DFT results

DFT (r2SCAN) run on Ca₂MgZnN in #123 finished: ΔEf = -0.51 eV/atom
LAK run on Ta₃Hf₃GeSi₂ in #189 (remark: doubtful: it includes the strain energy of another functional's geometry) finished: ΔEf = -0.39 eV/atom
DFT (r2SCAN) run on TiTa3SSe7 in Pm (remark: doubtful: it includes the strain energy of another functional's geometry) finished: ΔEf = -1.00 eV/atom
MS-B86bl run on Mg₃CdWO₆ in #160 (remark: doubtful: it includes the strain energy of another functional's geometry) finished: ΔEf = -1.65 eV/atom
hybrid DFT (HSE06) run on SnSi6CGe6 in Cm (remark: doubtful: it includes the strain energy of another functional's geometry) finished: ΔEf = 0.17 eV/atom
DFT (r2SCAN) run on Fe₄Co₃Pd in #139 (remark: doubtful: it includes the strain energy of another functional's geometry) finished: ΔEf = -0.10 eV/atom
RPA@r2SCAN run on ZnMoN₂ in #186 finished: ΔEf = -0.32 eV/atom
hybrid DFT (HSE06) run on RbLiWO₄ in #159 finished: ΔEf = -2.26 eV/atom